Computed values

Formula  Symmetry  System  Theory  Remark  Result
La2Rh4ZnGe3  #21  Si replacing Ge (Si_Ge) (4-fold site), sublattice concentration 1/9  SevenNet-l3i5 (machine-learned potential)  -  substitutional energy -0.28 eV
CaNiGa6  #123  neutral Ga-site vacancy (V_Ga) (9-fold site), 32-atom host supercell, chemical potentials taken from the elemental phases  SG4  doubtful: it includes the strain energy of another functional's geometry  E_f 1.41 eV
CoAl6Si2  P31m  neutral Si vacancy, 27-atom cell  r²SCAN  -  average outward displacement of the defect's nearest neighbors -0.043 Å; maximum atomic displacement in the host lattice 0.152 Å
HfZr3O8  Pm  -  HSE  -  optical transition energy (median) 9.603 eV
InGaSTe  -  neutral Te antisite on the S site (Te_S) in a sheet, simulation box of 36 atoms  HISS  doubtful  ionization potential (IP) 6.64 eV
(010) Ba2SrSn2Sb4 surface  #12  10.7 Å thin film  GGA-PBEsol  -  surface energy per unit area 0.49 J/m²
(010) Cd2HgSe2Te surface  #8  6.6 Å thin film  SG4  -  calculated VBM–CBM gap 1.23 eV
Sr3Mg2  #127  -  HSE  -  electronic DOS in a window of about ±0.4 eV centered on the Fermi energy 0.829 states/eV per atom
germanium disulfide  #137  -  TPSS  -  optical transition energy (median) 5.970 eV
(101) Y5PdIn4 surface  #123  6.9 Å thin film  HSE  -  WF 3.63 eV
(101) Y5CuGa4 surface  #123  10.2 Å thin film  PET-MAD-S 1.6 (machine-learned potential)  -  surface energy per unit area 1.26 J/m²
In2Ga5PAs6  #160  neutral interstitial O atom (O_i), 42-atom host supercell, chemical potentials taken from the elemental phases  LDA  doubtful: it includes the strain energy of another functional's geometry  E_f -1.44 eV
Co4PdAl5  #123  -  PBEsol+DMFT  -  calculated VBM–CBM gap 0.00 eV
YPdGa2  #63  -  mTASK  -  electronic DOS in a window of about ±0.4 eV centered on the Fermi energy 0.333 states/eV per atom
HgZn3STe3  P3m1  -  HSE12s  -  average electron effective mass 0.12 mₑ
Bi2Te3-type indium(III) telluride  -  sheet, 3-layer-thick film  r²SCAN+D3(BJ)  -  cleavage energy 0.35 J/m²